{"formula": "Ba2Sr2Se3Te", "sg": "Pmmm", "xc": "WC", "remark": "doubtful: it includes the strain energy of another functional's geometry", "alloy formation enthalpy from the Pmmm parent compounds Ba4Se3Te and Sr4Se3Te [meV per atom]": 31.74}